monoclinic Sn3Cu (space group C2/m, no. 12) was studied in PBE, where its D(E) averaged from about 0.2 eV below to about 0.2 eV above EF equals 0.432 states/eV per atom.